{"compound": "interstitial O near the interface of amorphous HfO2 on amorphous In2O3", "system": "3.4 Å into the amorphous HfO2 from interface 2, bonded to 3 Hf + 1 O at charge 0, bonded to 3 Hf at charge -2", "method": "TASK", "remark": "one site in one model; shallow levels aren't counted; its depth differs with its charge", "stable charge state at the VBM of amorphous In2O3 [e]": 0.00, "thermodynamically stable charge state for E_F at the a-In2O3 CBM [e]": -2}